Calculations on a NiCoSi4(11-20) slab in R-3m (3.8 Å film) with DFT (PBE) yield a surface energy of 1.4 J/m2.
Calculations on rock salt titanium nitride in Fm-3m with DFT (PBEsol) yield a density of states within about 0.4 eV of the Fermi level of 0.413 states/eV per atom.
Calculations on LaSbTe in P4/nmm with r2SCAN meta-GGA (remark: doubtful) yield a density of states within about 0.4 eV of the Fermi level of 0.162 states/eV per atom.
With MACE-MPA-0 (machine-learned potential), we obtain for TaNb2Sb in Ama2 a shear modulus (Hill average) of 88.86 GPa, a Young's modulus (Hill average) of 234.2 GPa, a highest zone-centre vibration of the computed cell of 207.8 cm⁻¹, an energy of mixing from Nb3Sb and Ta3Sb in the Pm-3n structure of 0.513 meV/atom, a Poisson's ratio (Hill average) of 0.318 and a longitudinal speed of sound in a polycrystal of 5.538 km/s.
With DFT-LDA, we obtain for an ordered TiSi0.5Ge0.5(100) slab in C2/m (8.7 Å film) a density of states within about 0.2 eV of the Fermi level of 0.745 states/eV per atom.
Calculations on the (11-20) surface of LiVO2 in R-3m (6.9 Å film) with DFT (PBEsol) yield a surface energy of 1.6 J/m2.
Calculations on MoSeTe in Pm with PBE+D3(BJ) yield a hole mass (harmonic mean over directions) of 1.306 m_e, a shear modulus (Hill average) of 35.10 GPa, a Young's modulus (Hill average) of 85.02 GPa and a Poisson's ratio (Hill average) of 0.211.
Calculations on a neutral S vacancy in Li2Be2GeS in P4mm (24-atom cell) with mBJ yield a calculated widest gap near the Fermi level of 0.374 eV and a calculated gap between filled and empty levels of 0.374 eV.
Calculations on a neutral P self-interstitial in In6P5As in C222 (24-atom cell) with DFT (PBE) yield a calculated gap between filled and empty levels of 0.000 eV.
Calculations on a sheet of Mo3Se2S4 with DFT (PBEsol) yield an ionization potential of 5.8 eV.
With DFT (PBE), we obtain for the (11-20) surface plane of ZnSnAs2 (zinc tin arsenide) in P3m1 (8.4 Å film) an electron affinity of 4.4 eV.
Calculations on a (110)-oriented film of Fe (iron) (about 10 Å thick, with Ru for the outermost Fe) with DFT (PBEsol) yield a density of states within about 0.2 eV of the Fermi level of 1.211 states/eV per atom, a spin polarisation near the Fermi level of 8.19 % and a largest spin moment on one atom of 2.446 μB.
Calculations on Ti3Nb2N5 in I4/mmm with DFT (PBEsol) yield a density of states within about 0.4 eV of the Fermi level of 0.403 states/eV per atom.
With SevenNet-0 (machine-learned potential), we obtain for a neutral Sc vacancy in YScCo4B4 in P4/mmm (40-atom cell, from the pure elements) a formation energy of 4.4 eV.
Calculations on a WSiC2(11-20) slab in R3m (9.3 Å film) with DFT (PBEsol) yield a mean distance to the nearest neighbour of 1.898 Å, a distance between the film's outermost nuclei of 8.029 Å and a shortest distance between two atoms of 1.804 Å.
With r2SCAN+D3(BJ), we obtain for Bi2Sb2SeTe5 in C2/m a volume of 33 Å³/atom.
Calculations on InAl2P3 in P3m1 with PET-OMat-S+D3(BJ) (machine-learned potential) yield a formation energy of -0.4 eV/atom.
With DFT-LDA, we obtain for an ordered ZrSi0.5Ge0.5(010) slab in P21/m (5.8 Å film) (remark: doubtful: it includes the strain energy of another functional's geometry) a surface energy of 2.0 J/m2.
Calculations on a Co2Cu(10-10) slab in P-3m1 (6.4 Å film) with DFT (PBEsol) yield a density of states within about 0.2 eV of the Fermi level of 1.071 states/eV per atom, a spin polarisation near the Fermi level of -67.89 % and a largest spin moment on one atom of 1.808 μB.
With r2SCAN+D3(BJ)-ATM, we obtain for an ordered Na0.5Li0.5Ga4(010) slab in C2/m (6.3 Å film) a work function of 4.0 eV.
Calculations on a sheet of SnSi3H (with F for the outermost H) with HSE03 yield a calculated band gap of 1.2 eV.
Calculations on a P dopant on an O site in a sheet of NaOH (sodium hydroxide) (25% P) with HSE06 hybrid DFT yield a calculated widest gap near the Fermi level of 1.593 eV, a calculated gap between filled and empty levels of 0.000 eV, a net spin moment of the cell of 1 μB and a largest spin moment on one atom of 0.413 μB.
With HSE06@PBE, we obtain for a monoclinic zirconia(001) slab in P21/c (7.8 Å film) an ionization potential of 8.4 eV.
With DFT (PBE), we obtain for HfZrAu3In3 in Fmm2 a density of states within about 0.4 eV of the Fermi level of 0.618 states/eV per atom and an energy of mixing from Zr2Au3In3 and Hf2Au3In3 in the P-4m2 structure of -0.317 meV/atom.
Calculations on a 2D sheet of WMoSO3 with DFT (PBEsol) yield an energy of mixing from WMoO4 and WMoS4 as such sheets of 38.08 meV/atom.
Calculations on a sheet of Ga2TeSe in R3m (1 layer) with r2SCAN+D3(BJ) (remark: doubtful) yield an electron affinity of 3.6 eV.
Calculations on a neutral Li vacancy (site 1 of 3) in Li5TaO5 in C2/m (33-atom cell, from the pure elements) with DFT (PBEsol) yield a formation energy of 4.7 eV.
With PET-MAD-S 1.6+D3(BJ) (machine-learned potential), we obtain for a Cl dopant on a S site in Mg2SO in P4/mmm (under +0.5% of biaxial strain in the (001) plane, 1 in 8) a substitution energy of 0.6 eV.
Calculations on a neutral Sc vacancy (site 1 of 3) in Sc3Zn2InO8 in Cm (28-atom cell) with r2SCAN meta-GGA yield a net spin moment of the cell of 3 μB and a largest spin moment on one atom of 0.238 μB.
Calculations on HfZr2S6 in C2/m with PBE+D3(BJ) yield a lattice constant a of 13.05 Å, a lattice constant b of 3.623 Å, a lattice constant c of 8.487 Å, a density of 4.713 g/cm³, a mean distance to the nearest neighbour of 2.546 Å and a β of the conventional cell of 103.6 °.
With r2SCAN meta-GGA, we obtain for a C dopant on a B site in RuB2-type osmium diboride (6.25% C) a lattice constant a of 2.876 Å, a lattice constant b of 4.672 Å, a lattice constant c of 4.093 Å, a mean distance from the doped site to its 3 nearest neighbours of 1.804 Å and a change in volume per atom of -0.326 %.
Calculations on O substituting for P (next to 2 Al and 2 Ga) in InGa2AlP4 in P-4m2 (1 in 16) with MACE-MPA-0 (machine-learned potential) yield a substitution energy of -1.8 eV.